Calculated properties

| crystal | space group | method | remark | result |
|---|---|---|---|---|
| half-Heusler ZrRhSb | - | PBEsol | - | Hill-averaged shear modulus GH 68.79 GPa; E_Hill 179.4 GPa; C11 239.9 GPa; C12 108.5 GPa; C44 70.95 GPa; Poisson's ratio (Hill) 0.304 |
| rhombohedral BeCd3S2Te2 | R3m | SevenNet-l3i5 (machine-learned potential) | - | Hill-averaged shear modulus GH 14.96 GPa; E_Hill 40.44 GPa; C11 65.96 GPa; C12 34.33 GPa; C13 31.54 GPa; C33 84.82 GPa |
| rhombohedral KLi2Au3P2 | R-3m | SevenNet-0+D3(BJ) (machine-learned potential) | doubtful: the cell is unstable against strain in DFT | Hill-averaged shear modulus GH 11.85 GPa; E_Hill 32.60 GPa; C11 52.97 GPa; C12 42.30 GPa; C13 28.65 GPa; C33 88.51 GPa |
| orthorhombic ordered Sr0.75Ca0.25Au2Al | Imm2 | PET-OMat-S (machine-learned potential) | - | Hill-averaged shear modulus GH 25.14 GPa; E_Hill 65.66 GPa; largest normal-mode wavenumber at the simulation cell's Brillouin-zone center 288.1 1/cm; mixing energy relative to CaAu2Al and SrAu2Al in the P63/mmc structure 7.394 meV per atom; Poisson's ratio (Hill) 0.306; longitudinal acoustic velocity (polycrystalline average) 3.221 km s⁻¹ |
| orthorhombic ordered Sr0.75Ca0.25S | Cmmm | WC | - | Hill-averaged shear modulus GH 36.19 GPa; E_Hill 89.23 GPa; Poisson's ratio (Hill) 0.233; longitudinal acoustic velocity (polycrystalline average) 5.470 km s⁻¹; polycrystalline shear wave velocity 3.228 km s⁻¹; Debye temperature from elastic wave velocities 360.5 K |
| monoclinic AgBi2O3F | P21/m | SevenNet-l3i5+D3(BJ) (machine-learned potential) | - | Hill-averaged shear modulus GH 22.04 GPa; E_Hill 58.48 GPa; Poisson's ratio (Hill) 0.327; longitudinal acoustic velocity (polycrystalline average) 3.157 km s⁻¹; polycrystalline shear wave velocity 1.601 km s⁻¹; Debye temperature from elastic wave velocities 210.5 K |
| monoclinic Li3TaNb2Co3Al3 | Cc | r2SCAN | - | Hill-averaged shear modulus GH 88.40 GPa; E_Hill 218.4 GPa; Poisson's ratio (Hill) 0.235; longitudinal acoustic velocity (polycrystalline average) 6.196 km s⁻¹; polycrystalline shear wave velocity 3.645 km s⁻¹; Debye temperature from elastic wave velocities 506.1 K |
| tetragonal KAgC2 | P4/mmm | r2SCAN | - | Hill-averaged shear modulus GH 15.66 GPa; E_Hill 40.49 GPa; C11 29.92 GPa; C12 15.16 GPa; C13 1.99 GPa; C33 297.4 GPa |
| Mo5WIr4Ni2 | Cm | MACE-MPA-0 (machine-learned potential) | - | Hill-averaged shear modulus GH 94.89 GPa; E_Hill 257.7 GPa; largest normal-mode wavenumber at the simulation cell's Brillouin-zone center 181.0 1/cm; mixing energy relative to Mo3Ir2Ni and W3Ir2Ni in the P-6m2 structure -0.610 meV per atom; Poisson's ratio (Hill) 0.358; longitudinal acoustic velocity (polycrystalline average) 5.360 km s⁻¹ |
| tetragonal Ca4AgAu3Pb8 | I-42m | PET-OMat-S (machine-learned potential) | doubtful: it relaxed to a cell whose proportions differ from the given one's by over 8% | Hill-averaged shear modulus GH 11.50 GPa; E_Hill 31.47 GPa; largest normal-mode wavenumber at the simulation cell's Brillouin-zone center 162.2 1/cm; mixing energy relative to CaAgPb2 and CaAuPb2 in the P4/nmm structure 0.051 meV per atom; Poisson's ratio (Hill) 0.368; longitudinal acoustic velocity (polycrystalline average) 2.401 km s⁻¹ |
| Nb4VMo3Cr16 | P-43m | PET-OMat-S (machine-learned potential) | - | Hill-averaged shear modulus GH 49.71 GPa; E_Hill 138.4 GPa; largest normal-mode wavenumber at the simulation cell's Brillouin-zone center 396.4 1/cm; mixing energy relative to NbVCr4 and NbMoCr4 in the F-43m structure 1.623 meV per atom; Poisson's ratio (Hill) 0.392; longitudinal acoustic velocity (polycrystalline average) 5.949 km s⁻¹ |
| Cs3Ag3As2 | R-3m | HSE06 | - | Hill-averaged shear modulus GH 7.04 GPa; E_Hill 18.74 GPa; C11 29.00 GPa; C12 9.42 GPa; C13 14.11 GPa; C33 34.87 GPa |